Computed values

the gas-phase ligand exchange WBr5 + Al(C2H5)3 → W(C2H5)Br4 + Al(C2H5)2Br was studied in ωB97X-D3(BJ), where its length of the newly formed W–C bond in the first product equals 2.10 Å, its BO_Mayer(W–C) of the new bond in product 1 equals 1.00, its Hirshfeld partial charge on the W atom of the first product equals 0.41 e, its Al-Br bond length in the second product (bond formed by the reaction) equals 2.27 Å, its Mayer bond order of the new Al-Br bond in the second product equals 1.12 and its Hirshfeld charge of the aluminum atom in the second product equals 0.54 e.